DFT results

HSE06 on r²SCAN+rVV10 geometries gives wurtzite AlN with Yb on 4.17% of the cation sites (stress-free, one quasi-random Al46Yb2N48 cell) (remark: this method missed its lab check; 4f levels left out) a calculated band gap (counting any defect levels) of 5.45 eV. transition-state theory on PBEsol with r²SCAN+rVV10's prefactor gives a single Mo adatom on two layers of pseudomorphic Ru on Ir(111) (remark: not checked against measurements; the added element's arrangement is assumed) a rate per path of hopping in the easiest direction (25 °C) of 450 s⁻¹, a rate per path of hopping in the easiest direction (100 °C) of 42000 s⁻¹, a rate per path of hopping in the easiest direction (250 °C) of 7.4e+06 s⁻¹ and a rate per path of hopping in the easiest direction (400 °C) of 1.3e+08 s⁻¹. HISS gives an O vacancy near the interface of amorphous HfO2 on amorphous InGaZnO4 (5.7 Å into the amorphous HfO2 from interface 1, at a site bonded to 3 Hf, Fermi level at the VBM of amorphous InGaZnO4, against O2 molecules) (remark: one site in one model; a lower structure may be missing; not checked against measurements) a formation energy (charge +2) of -4.45 eV. rev-vdW-DF2 gives HI(ads) + O(ads) → OH(ads) + I(ads) on Co/Si-terminated CoSi(100) a I-H distance in the transition state (breaking bond) of 1.75 Å, a H-O distance in the transition state (forming bond) of 1.75 Å, a magnitude of the transition state's imaginary frequency (rigid slab) of 288 cm-1, a net Bader charge on the adsorbate in the transition state of -1.24 e and a zero-point correction to the forward barrier of -0.03 eV. r2SCAN gives an O atom (bonded to 3 Ga; 2.87 Å from the defect) at an O vacancy holding two H (charge 0; as two H on metals; the missing O was bonded to 1 Ga and 3 Zn; nearest metals Ga at 1.9 Å, Zn at 2.0 Å, Zn at 2.0 Å, Zn at 2.3 Å and Ga at 3.4 Å) in a-In–Ga–Zn–O with cation ratio In:Ga:Zn = 1:3:6 (remark: not checked against measurements; a learned potential made the glass; with the core hole its sign may differ) an initial-state O 1s binding-energy shift (relative to its element's mean in the defect-free film) of 0.59 eV and an initial-state O 1s binding-energy shift (relative to the same atom without the defect) of -0.03 eV. HSE06 (partly with r²SCAN force constants) + T-matrix predicts that Ga_C in 4H-SiC [P6₃mc] (4H structure, defect on C_h with net charge +2 and 3 unpaired electrons) (remark: not checked against measurements; the defect's scattering is probably a little low; a weak resonance can come from the cell's size; leaves out scattering by the defect's spin or reorientation; from a small supercell, whose images affect the defect strongly) has a resonant phonon-scattering frequency of 4.1 THz. B3LYP-D4/C-PCM with no outer waters gives the [Zn(C₂H₃O₃)(H₂O)₄]⁺ cation in water (octahedral, singlet, ligand bound by 1 alcohol OH and 1 carboxyl O, protonated at coordinated alcohol O; ligand, in any protonation state: glycolate) a bond length from Zn to the ligand's carboxyl O of 2.035 Å, a bond length from Zn to the ligand's alcohol OH of 2.154 Å, a shortest bond length from Zn to water of 2.111 Å and a longest bond length from Zn to water of 2.164 Å. PBEsol + harmonic transition-state theory on rescaled r²SCAN geometries and vibrations gives N migration by the interstitial mechanism in Pd [Fm-3m] (remark: the same calculation in r2SCAN missed its lab check on diffusivities; run without spin, though r2SCAN would give the crystal moments) a log10 of the diffusivity in m²/s (100 °C) of -21.2, a log10 of the diffusivity in m²/s (400 °C) of -14.6, a log10 of the diffusivity in m²/s (800 °C) of -11.6, an activation energy of diffusion (Arrhenius slope at 400 °C) of 1.09 eV and a log10 of the diffusion prefactor D0 in m²/s (400 °C) of -6.4. B2GP-PLYP-D3(BJ)//ωB97X-D3(BJ) gives gas-phase Zr(SH)₂ fragmentation yielding Zr(SH) and SH (remark: not checked against measurements; a ground state's spin is unsure) a bond dissociation energy at 0 K of 4.20 eV. TASK gives a Ga dangling bond (backed by three N) with added H near the interface of SiO2 on the polar faces of GaN (0.7 Å deep in GaN, interface 1, Ga-face (0001) GaN/SiO₂) (remark: one site in one model; one charge is only metastable; a lower structure may be missing; the passivant doesn't stay bonded at the defect; the defect moves or rebonds away from this site; the same calculation in HSE06 missed its lab check) a transition level above valence band of GaN (+1/0) of -0.01 eV. ωB97M-V//ωB97X-D3(BJ) gives the gas-phase dissociative ionization e⁻ + IrCp(PH3) → Ir(PH3) + Cp⁺ + 2 e⁻ (remark: not checked against measurements) a thermochemical threshold energy at 0 K of 11.56 eV. r²SCAN+rVV10//rev-vdW-DF2 predicts that the reaction cyclo[CH(SiCl3)CHCHCHCH]* → cyclo[CH(SiCl2)CHCHCHCH]* + Cl* on Si-terminated hexagonal MoSi2(10-11) (remark: not checked against measurements) has a reaction energy (each species adsorbed separately) of -1.07 eV. r²SCAN+rVV10 with HSE06 band edges gives P on S's site in 1T-HfS2 [P-3m1] (with the pure elements as reservoirs) (remark: not checked against measurements) a formation energy with Fermi level in mid gap of 2.57 eV and a most stable charge with Fermi level in mid gap of -1 e. ωB97M-V/C-PCM//B3LYP-D4 with no outer waters gives [In(H₂O)₆]³⁺(aq) + C₂O₄²⁻(aq) ⇌ [In(C₂O₄)(H₂O)₄]⁺(aq) + 2 H₂O (ligand, in any protonation state: oxalate) (remark: the same calculation in ωB97M-V/SMD missed its lab check) a log10 of the binding constant at 25 °C of 32.4. PBE0-D3(BJ)/SMD//B3LYP-D4 gives the aqueous oxidation of the Si-H bond of Si(OSiH3)2(SiH3)-H (a cluster model of silicon's native oxide) by peracetic acid (3 further explicit waters, etchant at 1 mol/L, multistep oxidation) (remark: this method missed its lab check) a Gibbs energy barrier at 25 °C (largest rise from the reactants or any minimum reached first) of 85.9 kJ/mol and a log10 of the Eyring rate per bond in s⁻¹ (25 °C, 1 mol/L of etchant) of -2.2. r²SCAN+rVV10 gives H2 adsorbed on a full inhibitor layer of methoxytrimethylsilane (bound by SiMe3(OMe) → SiC4H11O* + ½ H2; 2.6 per nm²) on bare Mo(110) (1.54 nm² cell) (remark: this method missed its lab check on layers' densities and losses; the adsorbed molecule has a nearly broken bond) a molecular adsorption energy (negative if bound) of -0.50 eV. HSE06 predicts that the nitrogen-on-oxygen substitutional defect in amorphous indium-gallium-zinc oxide (In:Ga:Zn molar ratio of 1:2:1) (site: O, original bonds: O–Ga 1.85 Å, O–Ga 1.86 Å, O–In 2.22 Å) (remark: a learned potential made the glass; not checked against measurements, and a related check on crystals missed; the RPA puts such levels lower in energy; one site in one model; includes a lasting rearrangement of the glass) has a transition level below conduction band (+1/-1) of 0.96 eV. harmonic transition-state theory on rev-vdW-DF2 gives the reaction of adsorbed Al(CH₃)₃Cl with adsorbed Ti(CH₃)Cl₂ to give adsorbed Ti(CH₃)₂Cl₂ and adsorbed Al(CH₃)₂Cl on Al-terminated γ-TiAl(110) (remark: this method missed its lab check on barriers; the saddle is only one stage's, and another may be higher; DFT didn't follow the whole path) a log10 of the forward rate constant in s⁻¹ (200 °C, per site at unit coverages) of 10.3, a log10 of the forward rate constant in s⁻¹ (300 °C, per site at unit coverages) of 10.7, a log10 of the forward rate constant in s⁻¹ (400 °C, per site at unit coverages) of 10.9 and a log10 of the backward rate constant in s⁻¹ (300 °C, per site at unit coverages) of 4.4. LC-ωPBE-D3(BJ)/SMD//B3LYP-D4 with no outer waters gives the aqueous conversion of [WO3(H2SiO4)]²⁻ (distorted trigonal bipyramidal, singlet, ligand bound by 2 O, protonated at O ×2) to [WO2(H3SiO4)(OH)3]²⁻ (octahedral, singlet, ligand bound by 1 O, protonated at O ×3) (balanced by liquid water; ligand, in any protonation state: silicate) (remark: not checked against measurements) a standard Gibbs energy change at 25 °C of 8.8 kJ/mol. r²SCAN+rVV10 on r²SCAN geometries gives one impact of a neutral 50 eV Ar atom on bare Si(100)-p(2×2) surface with asymmetric dimers (incident along the normal, on a line that passes 1.79 Å from Si at the top and 0.84 Å from Si 1.4 Å below the top, slab at 0 K, at the moment of the greatest force on the projectile) (remark: not checked against measurements; one trajectory, not a mean) a potential energy (relative to the slab at rest and the projectile far away) of 15.42 eV. RPBE on rescaled rev-vdW-DF2 geometries gives a single B-for-Si substitution 3.1 Å beneath the terminating Ni layer of δ-Ni₂Si(100) (indexed with b < a < c) (remark: the same calculation in rev-vdW-DF2 missed its lab check on pure metals; the clean slab may be magnetic) a substitution energy (B taken from gaseous BH3 minus 3/2 H2, Si returned to solid Si) of 0.52 eV. transition-state theory on r²SCAN+rVV10 gives the reaction Cl* + H* → HCl(g) (recombinative desorption) at neighbouring atoms of two dimers in one row (Ge-Cl and Ge-H) on otherwise clean Ge(001)-2×1 under −1.5% in-plane strain (2.48 nm² supercell) (remark: this method missed its lab check on barriers; the products lie above the transition state) a log10 of the rate constant of crossing the barrier in s⁻¹ (300 °C) of 1.4, a log10 of the rate constant of crossing the barrier in s⁻¹ (400 °C) of 3.1 and a log10 of the rate constant of crossing the barrier in s⁻¹ (500 °C) of 4.4. PBE0-D3(BJ)//ωB97X-D3(BJ) predicts that gaseous SeO2Cl (name: chlorodioxoselenium) (remark: this method's mean absolute error is over its lab check's limit) has an adiabatic electron affinity of 4.35 eV. r²SCAN+rVV10 predicts that the reaction [C6H5N]H* + MoCl5 → [C6H5N]MoCl4* + HCl at a full inhibitor layer of aniline (bound by aniline → C6H6N* + H*; 1.4 per nm²) on amorphous SiO₂ dried to 1.4 free OH per nm², with strained Si atoms exposed (surface cell area 1.45 nm²) (remark: one patch of a glass that a learned potential made; the slab has a lower form) has a Bader charge of the reacting N atom at the transition state of -1.56 e, a Bader charge of the reacting H atom at the transition state of 0.42 e, a Bader charge of the reacting Mo atom at the transition state of 2.01 e and a Bader charge of the reacting Cl atom at the transition state of -0.55 e. LAK + Landauer transport predicts that the Cu-doped (101̄2)[12̄10] symmetric tilt grain boundary in hcp Ru (substitutional at Ru site, 5.84 solute atoms/nm²) (remark: the same calculation in r2SCAN missed its lab check on pure metals' clean boundaries; may not be converged) has a specific resistance added to the clean boundary's of 0.035 fΩ m², a specific resistance of 0.585 fΩ m², a mean electron reflection probability of 50.6 % and a Landauer conductance per area of 0.8641 ×10¹⁵ S/m². r²SCAN+rVV10 gives the reaction SiHCl3(g) → SiCl3* + H* (dissociative adsorption; SiCl3 goes to the Ge atom and H to the Si atom) at neighbouring atoms of two dimers in one row (bare Si and bare Ge) on clean Si(001)-2×1 (2.36 nm² cell) a zero-point correction to the activation barrier (from the adsorbed state) of -0.06 eV, a zero-point correction to the transition-state energy (relative to the separated reactants) of -0.05 eV and a zero-point correction to the adsorption energy before reaction of 0.01 eV. r²SCAN-D4//PBE0-D3(BJ) gives the gas-phase reaction SnMe3(NCO) → SnMe3 + NCO (remark: not checked against measurements) a bond dissociation enthalpy at 298 K of 390.1 kJ/mol. LDA gives rutile TiO₂ with 2 Ti replaced by Al and 1 oxygen vacancy in a supercell of 8 formula units (single-domain (100) film held at -1% biaxial strain, 0 K, fixed cell, most favorable configuration found, space group P1, ideal rutile coordinate system) (remark: the same calculation in r2SCAN+rVV10 missed its lab check; undoped rutile TiO2 comes out much too soft) a permittivity between fields of ±1 MV/cm (normal to the film) of 33.2, a polarization induced by 1 MV/cm (normal to the film, in the stiffer sense) of 2.70 μC/cm² and an energy density stored at 1 MV/cm (normal to the film, in the stiffer sense) of 1.33 J/cm³. CCSD(T)//ωB97X-D3(BJ) gives the gas-phase dissociative ionization e⁻ + InMeF → InMe + F⁺ + 2 e⁻ (remark: not checked against measurements) a thermochemical threshold energy at 0 K of 20.94 eV. r2SCAN predicts that a Zn atom (bonded to 3 O; to 4 O without the defect; 2.47 Å from the defect) at an O vacancy (charge 0; the missing O was bonded to 2 In and 1 Zn; nearest metals In at 2.1 Å, In at 2.2 Å, Zn at 2.5 Å, Zn at 2.8 Å and Zn at 3.6 Å) in amorphous InGaZnO4 of low density (4.75 g/cm³) (remark: such values missed their lab check; a learned potential made the glass) has a quadrupole coupling C_Q of ⁶⁷Zn of 57.4 MHz and a field-gradient asymmetry η of 0.32. rev-vdW-DF2 on r²SCAN+rVV10 geometries predicts that one Ru adatom on defective free-standing monolayer 1T-PtSe₂ (one Pt vacancy) (remark: not checked against measurements; a trap on the path costs more to leave; from below, a trap on the path costs more to leave; assumes that the spin changes freely) has a barrier to pass through the sheet from where it lands (from above) of 1.14 eV and a barrier to pass through the sheet from where it lands (from below) of 3.52 eV. HSE06 (relaxed in HSE06) gives interstitial H in amorphous In2O3 (180-atom sample no. 3, Fermi level at the conduction band minimum, against ½H2) (remark: a learned potential made the glass; not checked against measurements; includes a lasting rearrangement of the glass) a formation energy at the most stable site (charge -1, as a hydroxyl beside two trapped electrons) of -0.42 eV.